Computed values

When TiMo2S8 in P-3m1, No. 164 (same cell size and shape as ZrMo2S8) is calculated with rev-vdW-DF2 (remark: doubtful: the gap is so narrow that the bands may be inverted), the harmonic mean of the directional hole effective masses is 0.792 m0. When Sr3In2O6 in I4/mmm, No. 139 ((001) in-plane biaxial strain of +0.75%) is calculated with HLE16, the harmonic mean of the directional hole effective masses is 1.519 m0.